[r2SCAN] RuRhGa2 (Fm-3m): stiffness coefficient c11 = 366 GPa, stiffness coefficient c12 = 150 GPa, stiffness coefficient c44 = 107 GPa
[r2SCAN] MnNiP (P-62m): stiffness coefficient c11 = 263 GPa, stiffness coefficient c12 = 89.0 GPa, stiffness coefficient c13 = 86.3 GPa, stiffness coefficient c33 = 228 GPa, stiffness coefficient c44 = 87.6 GPa
[r2SCAN] PtCuZn3 (C2/c): stiffness coefficient c44 = 45.6 GPa, stiffness coefficient c55 = 32.5 GPa, stiffness coefficient c66 = 54.7 GPa, stiffness coefficient c15 = 26.0 GPa, stiffness coefficient c25 = -25.8 GPa, stiffness coefficient c35 = -8.3 GPa
[r2SCAN] Y3Ni4Si4 (Immm): stiffness coefficient c44 = 56.9 GPa, stiffness coefficient c55 = 68.3 GPa, stiffness coefficient c66 = 59.4 GPa
[r2SCAN] Pt3ZnAl2 (P4/mmm): stiffness coefficient c11 = 271 GPa, stiffness coefficient c12 = 154 GPa, stiffness coefficient c13 = 177 GPa, stiffness coefficient c33 = 238 GPa, stiffness coefficient c44 = 75.9 GPa, stiffness coefficient c66 = 64.8 GPa
[r2SCAN] Tb3CuAl3Ge2 (P-62m): stiffness coefficient c11 = 139 GPa, stiffness coefficient c12 = 61.4 GPa, stiffness coefficient c13 = 59.8 GPa, stiffness coefficient c33 = 174 GPa, stiffness coefficient c44 = 85.8 GPa
[r2SCAN+rVV10] Ca3BiTe4 (I4/mmm): stiffness coefficient c11 = 94.8 GPa, stiffness coefficient c12 = 25.5 GPa, stiffness coefficient c13 = 11.6 GPa, stiffness coefficient c33 = 114 GPa, stiffness coefficient c44 = 14.0 GPa, stiffness coefficient c66 = 11.5 GPa
[r2SCAN] ordered Sc3GeTe1.5Se0.5 (C2/m): stiffness coefficient c44 = 68.2 GPa, stiffness coefficient c55 = 42.8 GPa, stiffness coefficient c66 = 39.1 GPa, stiffness coefficient c15 = 12.3 GPa, stiffness coefficient c25 = -7.4 GPa, stiffness coefficient c35 = -5.8 GPa
[r2SCAN] MgScGaS4 (Pnma): stiffness coefficient c11 = 99.6 GPa, stiffness coefficient c12 = 39.2 GPa, stiffness coefficient c13 = 39.8 GPa, stiffness coefficient c22 = 106 GPa, stiffness coefficient c23 = 39.1 GPa, stiffness coefficient c33 = 146 GPa
[r2SCAN+rVV10] Ag2IrF8 (C2/m): stiffness coefficient c11 = 83.1 GPa, stiffness coefficient c12 = 4.3 GPa, stiffness coefficient c13 = 34.6 GPa, stiffness coefficient c22 = 72.3 GPa, stiffness coefficient c23 = 12.1 GPa, stiffness coefficient c33 = 111 GPa
[r2SCAN] Cu2AsPO7 (Cm): stiffness coefficient c46 = 16.1 GPa
[r2SCAN] YAM (Y4Al2O9): stiffness coefficient c46 = 3.6 GPa
[r2SCAN] Ag2AuZn2 (C2/m) (remark: elastically unstable): stiffness coefficient c44 = 46.3 GPa, stiffness coefficient c55 = 39.3 GPa, stiffness coefficient c66 = 3.5 GPa, stiffness coefficient c15 = 6.6 GPa, stiffness coefficient c25 = 15.8 GPa, stiffness coefficient c35 = -16.9 GPa
[r2SCAN] Ti4Al2ON (P-3m1): stiffness coefficient c11 = 316 GPa, stiffness coefficient c12 = 73.7 GPa, stiffness coefficient c13 = 105 GPa, stiffness coefficient c33 = 303 GPa, stiffness coefficient c44 = 124 GPa, stiffness coefficient c14 = -10.4 GPa
[r2SCAN] RbZn(HSeO3)2Cl (P2/c): stiffness coefficient c11 = 45.2 GPa, stiffness coefficient c12 = 16.0 GPa, stiffness coefficient c13 = 20.4 GPa, stiffness coefficient c22 = 28.2 GPa, stiffness coefficient c23 = 18.4 GPa, stiffness coefficient c33 = 87.3 GPa
[r2SCAN] Hf2AlSi3 (Amm2): stiffness coefficient c11 = 270 GPa, stiffness coefficient c12 = 120 GPa, stiffness coefficient c13 = 62.3 GPa, stiffness coefficient c22 = 251 GPa, stiffness coefficient c23 = 68.0 GPa, stiffness coefficient c33 = 198 GPa
[r2SCAN] ordered MgZr0.5Ti0.5 (P4mm): stiffness coefficient c11 = 146 GPa, stiffness coefficient c12 = 6.7 GPa, stiffness coefficient c13 = 38.1 GPa, stiffness coefficient c33 = 102 GPa, stiffness coefficient c44 = 54.8 GPa, stiffness coefficient c66 = 3.3 GPa
[r2SCAN+rVV10] LaAgGeTe3 (P21/m): stiffness coefficient c44 = 21.1 GPa, stiffness coefficient c55 = 17.5 GPa, stiffness coefficient c66 = 45.7 GPa, stiffness coefficient c15 = -8.2 GPa, stiffness coefficient c25 = -2.0 GPa, stiffness coefficient c35 = -8.9 GPa
[r2SCAN] TiCrGe (P-62m): stiffness coefficient c11 = 257 GPa, stiffness coefficient c12 = 68.6 GPa, stiffness coefficient c13 = 74.4 GPa, stiffness coefficient c33 = 160 GPa, stiffness coefficient c44 = 103 GPa
[r2SCAN] Ti2FeIr2AuAl2 (P-4m2): stiffness coefficient c11 = 299 GPa, stiffness coefficient c12 = 102 GPa, stiffness coefficient c13 = 180 GPa, stiffness coefficient c33 = 236 GPa, stiffness coefficient c44 = 111 GPa, stiffness coefficient c66 = 29.5 GPa
[r2SCAN+rVV10] C4H4N2 (P21/c): stiffness coefficient c44 = 1.2 GPa, stiffness coefficient c55 = 5.4 GPa, stiffness coefficient c66 = 3.0 GPa, stiffness coefficient c15 = -4.1 GPa, stiffness coefficient c25 = -0.2 GPa, stiffness coefficient c35 = -0.1 GPa
[r2SCAN] CaCu3Ga4 (P4/mmm): stiffness coefficient c11 = 134 GPa, stiffness coefficient c12 = 35.5 GPa, stiffness coefficient c13 = 73.6 GPa, stiffness coefficient c33 = 119 GPa, stiffness coefficient c44 = 39.1 GPa, stiffness coefficient c66 = 29.2 GPa
[r2SCAN] ZrNiPdZn (F-43m): stiffness coefficient c11 = 180 GPa, stiffness coefficient c12 = 145 GPa, stiffness coefficient c44 = 40.9 GPa
[r2SCAN] La6AsO12 (R-3): stiffness coefficient c15 = -0.4 GPa